First-principles data

r²SCAN predicts that a Zn atom (bonded to 4 O; 3.07 Å from the defect) at interstitial H (charge -1; as a hydroxyl; nearest metals Ga at 2.4 Å, In at 2.6 Å, Ga at 2.7 Å, Ga at 2.9 Å and Zn at 3.1 Å) in amorphous InGaZnO4 (cooled at 3 K/ps) (remark: not checked against measurements; a learned potential made the glass; metals trap two of the electrons, and in HSE06 such forms are almost never as stable as charge +1; without the cell's charged background, about 0.2 eV higher per unit of positive charge; with the core hole its sign may differ) has an initial-state zinc 1s core-electron binding energy minus its mean value in the film without defects of -0.05 eV and a change in the atom's initial-state Zn 1s binding energy on introducing the defect of -0.33 eV.